Compound & Space group & experiment & Functional & Calculated electronic band gap [eV] \\
\hline
AlP & F-43m & band gap = 2.52 eV (zincblende, 300 K, indirect) & HSE06 hybrid DFT & 2.27 \\